Calculated properties

Crystal & System & Theory & Remark & Result \\
\hline
amorphous mixed oxide of indium, gallium and zinc in the atomic proportions 1:1:2 & O atom (of a hydroxyl; neighbours Ga at 1.94 Å (which has 4 O), Zn at 2.05 Å (4 O), Zn at 2.21 Å (5 O); H at 0.998 Å; 1.0 Å from the defect) at interstitial H (charge +1; as a hydroxyl; nearest metals Ga at 2.4 Å, Zn at 2.5 Å, Zn at 2.6 Å, Zn at 2.8 Å and Ga at 2.9 Å), 1 eV broadening, energy scale calibrated to ZnO's measured peak & LAK with a full core hole on r2SCAN geometries & not checked against measurements; a learned potential made the glass & O K-edge absorption cross section at the 1st of 3 peaks 1.28 Mb; σ$_{peak}$ (O K-edge, 2nd of 3 peaks) 1.48 Mb; σ$_{peak}$ (O K-edge XAS, peak 3 of 3) 0.29 Mb \\
ion-pair production in the gas phase (e + SnH(NH$_{2}$)$_{2}$ → Sn(NH$_{2}$)$_{2}$⁺ + H⁻ + e) & - & CCSD(T)//ωB97X-D3(BJ) & not checked against measurements & 0 K thermochemical threshold energy 8.82 eV \\